compound, space group, system, theory, remark, result, measured
Cs2S, P63/mmc, -, PBE, -, lattice constant a 5.851 Å; lattice constant c 8.096 Å; density 4.122 g/cm³; mean distance to the nearest neighbour 3.564 Å, Cs2S (Pnma): density = 4.15 g/cm³ (pycnometric)
orthorhombic NbScSi₂, Pmn2₁, -, PBEsol, -, longest distance from Si to its first shell of neighbours 2.930 Å, -
ZrO2, Pbcn, on the lattice of TiO2, PBE, -, mean distance to the nearest neighbour 1.995 Å; mean distance from the Zr site to its 6 nearest neighbours 2.084 Å, -
rhombohedral Pd₂LaSi, R-3m, -, PBEsol, -, density of states within about 0.2 eV of the Fermi level 0.534 states/eV per atom; mean Fermi velocity 5.649 10⁵ m/s, -
L10 NiFe, P4/mmm, -1% biaxial strain in the (001) plane, CHGNet 0.3.0 (machine-learned potential), without LO-TO splitting, top optical phonon 164 cm-1, -
hexagonal Ni₄FeNd, P-6m2, -2.4% axial strain in the [0001] direction, MACE-MPA-0 (machine-learned potential), -, volume 14 Å³/atom, -
WNbS₄, -, "sheet, +1.2% equibiaxial in-plane strain", GFN1-xTB (tight binding), -, "density of states within about 0.2 eV of the Fermi level 0.850 states/eV per atom; energy relative to the unstrained cell 3.175 meV/atom; mean in-plane stress, positive in tension 1.137 N/m", -
tetragonal CoO, I-4m2, "[110], [001] shear strain component = +3.6%", PBEsol+U, -, net moment 0.0 μB/atom, -
triclinic NbAgOH₃, P-1, -, PBE, -, computed band gap 0.0 eV, -
trigonal ordered In₀.₂₅Al₀.₇₅N, P3m1, -, HSE06@PBE, -, computed band gap 2.5 eV, -
Ta3NbS10, Pm, -, PBE, -, volume 25 Å³/atom, -
omega-phase Ti, -, -, PBEsol, -, density of states within about 0.2 eV of the Fermi level 0.956 states/eV per atom; mean Fermi velocity 2.355 10⁵ m/s; energy relative to the bcc structure -115.9 meV/atom, -
orthorhombic V₂SrLiO₆, Cmmm, -, r2SCAN, -, largest spin moment on one atom 0.580 μB, -
CuPt-ordered InAlP2, R3m, -3% biaxial strain in the (0001) plane, PBE, without LO-TO splitting, top optical phonon 419 cm-1, -
ZrTaPtZn, P4mm, -, PBEsol, -, volume 17 Å³/atom, -
orthorhombic Sn₃HfO₈, Pmmm, at a pressure of 1.5 GPa, PBEsol, -, lattice constant a 3.539 Å; lattice constant b 5.059 Å; lattice constant c 7.232 Å; density 8.497 g/cm³; mean distance to the nearest neighbour 2.178 Å; shortest distance from O to its first shell of neighbours 2.177 Å, -